| crystal | symmetry | functional | average volume per atom [A^3/atom] |
|---|---|---|---|
| Ga3ZnAu2 | P4/nmm | r2SCAN meta-GGA | 18.7 |